Calculated properties

Q: What does rev-vdW-DF2 give for cyclo[C(O)CCH2CHCCCH2CH2] adsorbed on Ir(100)?
A: The shortest bond from adsorbate O to surface Ir is 2.15 Å, the shortest bond from adsorbate C to surface Ir is 2.04 Å, the O-C bond length within the adsorbate is 1.38 Å and the longest C-C bond length within the adsorbate is 1.55 Å.